Calculated properties

According to HSE06 on r2SCAN+rVV10 geometries, Sc-alloyed layered hexagonal GaN (buckling fixed at zero) with an overall Sc cation fraction of 25% and doped and undoped layers alternating along the c axis (fully relaxed Ga36Sc12N48 supercell) (remark: not checked against measurements) has an energy relative to the wurtzite phase of 291.1 meV per formula unit.

At the r2SCAN level, Ta at the (21-31) twin boundary in hcp Ru (substituting on the most compressed Ru site, one solute atom per 0.93 nm²) (remark: this method missed its lab check) shows a segregation energy from a substitutional site in bulk Ru (negative if bound) of 0.18 eV.

According to HSE06 ΔSCF on r2SCAN geometries, a nearest-neighbor W_Hf–V_Zr pair in ordered Hf0.5Zr0.5O2 (Pc) (polar orthorhombic phase, Hf and Zr in alternate (001) planes, charge -2, atom: W with 7 O at 1.78 to 2.58 Å, part of the defect) (remark: such values missed their lab check, which had only other elements) has a core-level W 4f binding-energy shift (relative to W on Hf's site at charge +2) of -0.79 eV.

According to LAK on r2SCAN geometries, a Zn atom (neighbours O at 1.90, 1.92, 1.93 and 2.14 Å; nearest metal Zn at 2.84 Å; 2.73 Å from the defect) at interstitial H (charge +1; as a hydroxyl; nearest metals Ga at 2.5 Å, Zn at 2.7 Å, In at 2.8 Å, Ga at 3.4 Å and Ga at 3.4 Å) in amorphous mixed oxide of indium, gallium and zinc in the atomic proportions 1:3:2 (remark: such values missed their lab check; a learned potential made the glass) has a quadrupole coupling C_Q of ⁶⁷Zn of 30.3 MHz and a field-gradient asymmetry η of 0.59.

According to r2SCAN+rVV10, HCOOH on NH-terminated θ-TaN(0001), a complete NH layer occupying the next N sites (molecular adsorption, coverage 1.12 nm⁻²) (remark: not checked against measurements; an idealized termination) has an adsorption energy (negative if bound) of -0.54 eV.

According to HISS, F on O's site in amorphous In-Ga-Zn oxide (In:Ga:Zn = 5:1:6) (at an O site originally bonded to In at 2.14 Å, In at 2.20 Å, In at 2.21 Å, Fermi level at the conduction band minimum, against ½F2 and ½O2) (remark: a learned potential made the glass; not checked against measurements; one site in one model; includes a lasting rearrangement of the glass) has a formation energy (charge -1) of -0.34 eV.

According to r2SCAN+rVV10, a single Ru adatom on Cu(111) with Al in a quarter of its top layer (remark: functionals disagree on its spin; the added element's arrangement is assumed) has a distance to the nearest Cu atom (at its lowest site) of 2.39 Å, a height above the clean surface's outermost atom (at its lowest site) of 1.71 Å, a Bader charge (at its lowest site) of -0.33 e and a magnitude of its Hirshfeld spin moment (at its lowest site) of 2.21 μB.

At the r2SCAN level, Cl_P in zinc-blende boron phosphide (F-43m) shows a unpaired electrons (charge +2) of 0.0, a unpaired electrons (charge +1) of 1, a unpaired electrons (charge 0) of 0.0 and a local moment on the Cl atom (charge +1, in its PAW sphere) of 0.05 μB.

At the r2SCAN+rVV10 level, a shorted capacitor of polar (Pca21) Hf0.5Zr0.5O2 (001) between Mo(110) electrodes (8 cation planes thick, ordered alloy, bcc Mo strained to fit the film, abrupt single-domain model, polarization counted from cubic fluorite, with 1/2 O removed and 1/2 F added for each outermost cation at its top interface, polarized away from the top interface, at the interface that the polarization points toward) (remark: not checked against measurements; the film reconstructed here) shows an areal density of contacts from the film's O to the electrode's Mo of 11.4 per nm², a shortest length of contacts from the film's O to the electrode's Mo of 2.12 Å, a mean length of contacts from the film's O to the electrode's Mo of 2.17 Å, an areal density of contacts from the film's Hf to the electrode's Mo of 13.9 per nm², a shortest length of contacts from the film's Hf to the electrode's Mo of 2.78 Å and a mean length of contacts from the film's Hf to the electrode's Mo of 3.27 Å.

According to r2SCAN on HSE06 geometries, Hg_Ga in IGZO (P2/m) (Ga and Zn ordered in rows, charge 0, spin 1/2, about Cs symmetry, nucleus: O with 1 Ga at 1.93 Å, 2 Zn at 2.07 Å and 1 Hg at 2.18 Å, with the most spin) (remark: in a test radical the isotropic part was over 25% off the all-electron value) has an isotropic ¹⁷O hyperfine coupling a of -46.9 MHz and an axial ¹⁷O hyperfine coupling b (A∥ = a + 2b) of -36.5 MHz.

According to HSE06, interstitial Cl in amorphous In-Ga-Zn oxide (In:Ga:Zn = 4:2:3) (mean over sites, Fermi level at the conduction band minimum, against ½Cl2) (remark: a learned potential made the glass; not checked against measurements) has a formation energy (charge -1) of -0.67 eV.

According to PBEsol (partly with r2SCAN force constants) + T-matrix and Boltzmann transport, Ta_Sn in rutile stannic oxide (defects of charge +1 at 1×10²⁰ cm⁻³, no scattering by free electrons or holes, mean over crystal directions) (remark: the same calculation in r2SCAN missed its lab check on dopants that give free carriers) has a lattice thermal conductivity at 300 K (with only the defect's mass change) of 34.9 W/(m K).

According to r2SCAN, antipolar orthorhombic (Pbca) ZrO2 with Y on 12.5% of the cation sites and compensating vacancies on 3.12% of the O sites, with the dopants filling adjacent cation planes in turn, normal to the polar phase's a axis (fully relaxed Zr28Y4O62 supercell) (remark: not checked against measurements; the polar phase is strongly distorted) has an energy relative to the polar Pca21 phase of -3.4 meV per formula unit.

According to PBEsol, tetragonal (P42/nmc) ZrO2 doped with 6.25 at.% Ti (cation basis) (coherent with the (111) plane of the polar phase at +3% biaxial strain, in its own most stable orientation, one SQS supercell (Zr30Ti2O64)) (remark: not checked against measurements; the tetragonal cell is distorted, and is tetragonal only on average) has a mean optical permittivity of 5.54.

At the RPBE level, pseudomorphic cobalt on rhodium (100) (remark: the same calculation in r2SCAN+rVV10 missed its lab check on wetting) shows an energy per atom to add monolayer 1 from the unstrained bulk metal (negative if it wets) of 0.13 eV, an energy per atom to add monolayer 2 from the unstrained bulk metal of 0.04 eV, an energy per atom to add monolayer 3 from the unstrained bulk metal of 0.06 eV, a change in surface energy from the first monolayer, against the bulk metal of 0.28 J/m², a binding energy per atom of the first monolayer against free atoms (positive if bound) of 4.22 eV and an energy per atom to bury the first monolayer under the substrate's top layer of -0.09 eV.

According to PBE0-D3(BJ)/SMD//B3LYP-D4, the Si–C bond-breaking reaction of Si(OH)3-CH2Si(OH)3 (a cluster modeling SiC or SiCO) with OH⁻ in water (microsolvated by 3 extra waters, 1 mol/L etchant, associative route) (remark: this method missed its lab check; the change with temperature is unreliable) has a log10 of the Eyring rate per bond in s⁻¹ (80 °C, 1 mol/L of etchant) of -3.0.

According to r2SCAN-D4//ωB97X-D3(BJ), the gas-phase dissociative ionization e⁻ + TiMeF2 → TiMeF + F⁺ + 2 e⁻ (remark: not checked against measurements) has a thermochemical threshold energy at 0 K of 24.05 eV.

According to CCSD(T)//ωB97X-D3(BJ), gaseous NO2 (name: nitrogen dioxide) (remark: not checked against measurements; spin-contaminated) has a vertical ionization energy of 11.29 eV.

At the r2SCAN level, a nearest-neighbor O_As–H_i pair in cubic gallium(III) arsenide (defect charge of 0) (remark: such values missed their lab check, which had only other elements; one k-point can split like atoms by about 0.3 eV) shows an initial-state Ga 2p binding-energy shift from the perfect crystal (mean over 2 atoms 2.2 Å from the defect's centre) of 0.52 eV, an initial-state Ga 2p binding-energy shift from the perfect crystal (one atom 2.3 Å from the defect's centre) of 0.51 eV, an initial-state Ga 2p binding-energy shift from the perfect crystal (one atom 2.6 Å from the defect's centre) of -0.96 eV and an initial-state Ga 2p binding-energy shift from the perfect crystal (one atom 6.2 Å from the defect's centre) of -0.13 eV.

According to RPBE//r2SCAN+rVV10, the etch step (*N)2(*NH)SiF + HF(g) + H2O(g) → (*N)2SiF2···*NH2 + H2O(g) (HF adding across the Si-N back bond (to *NH), with H2O as the proton's relay) on β-Si3N4(0001) slab covered with 6.0 F/nm² and 6.0 NH/nm² (supercell cross-section 1.50 nm²) (remark: not checked against measurements) has a co-adsorption energy of both molecules before reaction (negative if bound) of -0.34 eV, a reaction energy (from the separated reactants to the separated products) of 0.77 eV, a reaction energy (from the separated reactants to the adsorbed products, before desorption) of 0.96 eV and a desorption energy of the gaseous product of -0.19 eV.

At the rev-vdW-DF2 level, adsorbed Ni(CH3N(CH2)CH2CH2N(CH3)CH3)Cl2 on the aluminum/nickel-terminated (110) surface of NiAl (remark: some starts fell apart, so it may be short-lived) shows a shortest bond from adsorbate Ni to surface Al of 2.27 Å, a shortest bond from adsorbate Ni to surface Ni of 2.50 Å, a shortest bond from adsorbate C to surface Ni of 2.06 Å, a shortest bond from adsorbate C to surface Al of 2.36 Å, a shortest bond from adsorbate N to surface Al of 2.12 Å and a shortest bond from adsorbate Cl to surface Ni of 2.40 Å.

According to r2SCAN molecular dynamics, a struck Si lattice atom in silicon (Fd-3m) (4-fold coordinated by Si, 144 atoms in the cell, 0 K, knock-on direction ≈3° from [311] and 32° from an outward bond vector, Si atom 2.0 Å ahead and 1.2 Å off that line, one run with recoil energy 11.9 eV) (remark: from the last frame, without relaxing) has a number of atoms left out of place (interstitial, shifted or on another element's site) of 1, a number of atoms that took a like atom's site of 0.00 and a final distance of the struck atom from its site of 2.0 Å.

According to r2SCAN+rVV10, the reaction Hf(NEtMe)4 → HfC12H32N4(H)* (in which the surface's O-H bond parts, with what it took from the surface in brackets; Hf(NEtMe)4 = tetrakis(ethylmethylamido)hafnium) at a full inhibitor layer of butylphosphonic acid (bound by BuPO3H2 + OH* → PC4H10O3* + H2O; 3.3 per nm²), less one molecule per cell, on non-crystalline HfO2 with 6.7 surface OH groups per square nanometer (simulation cell cross-section 1.19 nm²) (remark: not checked against measurements; from a constrained structure, not a true saddle; one patch of a glass that a learned potential made) has a transition-state energy (relative to the separated reactants) of -1.39 eV and a shift of the transition-state energy by the inhibitor (inhibited less uninhibited surface, each at its best site) of 0.22 eV.

According to optB88-vdW//rev-vdW-DF2, F loss from SiCl3F* to give SiCl3* and F* on Si-terminated C49-TiSi2(021) (a axis shortest, b axis longest) (remark: not checked against measurements) has a reaction energy (each species adsorbed separately) of -0.54 eV.

According to PBE0-D3(BJ)/SMD//B3LYP-D4, the breaking of the Ge-Si bond in a cluster model of SiGe, Ge(SiH3)(OH)2-SiH3, on reaction with HF2⁻ in the aqueous phase (microsolvated by 3 extra waters, 1 mol/L etchant, associative route) (remark: this method missed its lab check; ωB97M-V's barriers for Ge and SiGe are far above those from measured etch rates) has a Gibbs energy barrier at 25 °C (largest rise from the reactants or any minimum reached first) of 130.4 kJ/mol and a log10 of the Eyring rate per bond in s⁻¹ (25 °C, 1 mol/L of etchant) of -10.1.

According to PBEsol, Ag at the bcc Mo Σ3(110) twist grain boundary (solute concentration at the boundary of 1 atom/0.84 nm²) (remark: only its sign in r2SCAN was checked against measurements) has a Rice-Wang change in the work of separation per solute atom (negative if embrittling) (solute at its most stable site on either fracture surface) of -1.41 eV.

According to r2SCAN+rVV10, the etch step *AlCl + *Cl → AlCl2(g) (the Al is an adatom, and takes Cl from the terrace) on Al(111) with a terrace Cl coverage of 0.9 nm⁻² (1.10 nm^2 surface supercell) (remark: the open-shell product is less sure) has a zero-point correction to the reaction energy (to the separated products) of -0.02 eV.

At the PBEsol on r2SCAN geometries level, substitutional Mo on the Hf site in amorphous Hf41Si11N48 (site-averaged) (remark: not checked against measurements; a learned potential made the glass; the electronic state varies in some hops; some hops differ from the host atom's; sites were chosen for an easy hop of the host's atom) shows an activation energy of the vacancy hop relative to Hf's own (barrier difference less binding) of 0.24 eV.

At the r2SCAN+rVV10 level, a Hf atom (in C6H18HfN3; bonded to 3 N, and to 2 Ge of the surface) of the adsorbed product of the step Hf(NMe2)4 → Hf(NMe2)3* + NMe2* on clean Ge(100)-p(2×2) with buckled dimers (adsorbate coverage of 0.78 per nm²) (remark: the product may have lower forms) shows a shortest bond length Hf-N of 1.99 Å, a longest bond length Hf-N of 2.23 Å, a shortest bond length Hf-Ge (to the surface) of 2.69 Å, a longest bond length Hf-Ge (to the surface) of 3.20 Å and a height above the adsorbate-free surface's top heavy atom of 1.5 Å.

According to CCSD(T)//PBE0-D3(BJ), the gas-phase reaction GeMeF3 → GeMeF2 + F has a bond dissociation enthalpy at 298 K of 546.4 kJ/mol.

According to scalar-relativistic LDA, the Ga–Zr pair (neutral atoms, isolated) (lowest-energy electronic solution found, vs. two non-interacting atoms) (remark: not checked against measurements) has an interaction energy (0.7 Å apart) of 585.8 eV, an interaction energy (0.8 Å apart) of 344.7 eV, an interaction energy (0.9 Å apart) of 214.0 eV, an interaction energy (1 Å apart) of 137.2 eV, an interaction energy (1.1 Å apart) of 88.73 eV and an interaction energy (1.2 Å apart) of 57.45 eV.

According to ωB97X-D3(BJ), gaseous GaCl2(SMe) (name: dichloro(methanethiolato)gallium) has a zero-point energy of 1.153 eV, a lowest harmonic wavenumber of 60 cm-1 and a highest harmonic wavenumber of 3192 cm-1.